Calculated properties

* C14 Laves phase Mg2Ba: r²SCAN plasma energy (a) 3.5 eV, plasma energy (c) 1.9 eV
* Nb5Ba2O9 [P4/mmm]: r²SCAN plasma energy 3.1 eV, root mean square Fermi speed 0.58 ×10⁶ m/s, states of both spins at Fermi level 0.15 per eV per atom, electron phonon coupling lambda 0.21, transport electron phonon coupling 0.26, phonon energy below which half of the transport coupling lies 32 meV